Q: What does r2SCAN+rVV10 give for the reaction O-H* + ZrCp(NMe2)3 → O-Zr(C5H5)(NMe2)2* + HNMe2 (ZrCp(NMe2)3 = (cyclopentadienyl)tris(dimethylamido)zirconium) at a full inhibitor layer of aniline (bound by aniline + OH* → C6H6N* + H2O; 4.2 per nm²) on amorphous HfO$_{2}$ surface bearing 6.7 OH groups per nm² (A = 1.19 nm² per cell) (remark: not checked against measurements; a surface atom is drawn up, over an unknown barrier; one patch of a glass that a learned potential made)?
A: The reaction energy with the products still adsorbed, referenced to the separated reactants is 1.07 eV and the net reaction energy with reactants and products at infinite separation is 0.85 eV.